Calculated properties

crystal  theory  DOS(E_F) [per eV per atom]
AlB2-type ThNi2  r2SCAN meta-GGA  1.079